DFT results

compound; symmetry; system; method; calculated minimum direct band gap [eV]
C14H14N4O6; P-1; -1.5% uniaxial strain along [100]; vdW-DF-cx; 1.777